[r2SCAN] InCr4NiSe8 (space group F-43m), +1.5% uniaxial strain along [001]: average volume per atom = 21.3 A^3/atom